## CaNbO3 in Pnma, #62
r2SCAN meta-GGA results
electron-phonon coupling parameter λ_ep: 0.35
relative contribution of the three lowest phonon branches to λ: 6 %
superconducting transition temperature: 0.16 K
T_c^aniso: 0.19 K
McMillan T_c: 0.19 K
Allen–Dynes T_c: 0.19 K

## Nb5Sb4 in I4/m, #87
PBEsol with spin–orbit coupling results
electron-phonon coupling parameter λ_ep: 0.30
relative contribution of the three lowest phonon branches to λ: 16 %
superconducting transition temperature: 0.00 K
T_c^aniso: 0.00 K
phonon-enhanced Sommerfeld coefficient: 14 mJ/(K² mol of formula units)
density of states at the Fermi level for both spins: 0.51 per eV per atom
experiment: superconducting temperature = 8.6 K